{"formula": "dipalladium silicide", "sg": "P-62m", "case": "Sb solute, chemical potentials bounded by the elemental phases or spontaneous vacancy formation, competing compounds not considered", "xc": "optB86b-vdW on r2SCAN geometries", "remark": "the same calculation in r2SCAN missed its lab check; this route is in doubt", "activation energy for Pd-vacancy-mediated diffusion at equilibrium under Pd-rich conditions, referenced to the most stable site [eV]": 5.60, "activation energy for Pd-vacancy-mediated diffusion at equilibrium under Si-rich conditions, referenced to the most stable site [eV]": 1.56}